Computed values

amorphous InGaZnO4, O atom (bonded to 2 Ga and 1 Zn; 2.82 Å from the defect) (the lower in coupling of 2 such) at an O vacancy holding one H (charge -1; as H on metal; the missing O was bonded to 2 Ga and 1 Zn; nearest metals Ga at 1.6 Å, Zn at 1.6 Å, Ga at 1.9 Å, Zn at 3.6 Å and Ga at 3.8 Å) / HSE06 on r²SCAN geometries (remark: such values missed their lab check; a learned potential made the glass; metals trap two of the electrons, and in HSE06 such forms are almost never as stable as charge +1; includes a lasting rearrangement of the glass; the sign means little, as η is near 1) / ¹⁷O quadrupole coupling constant (C_Q) -3.55 MHz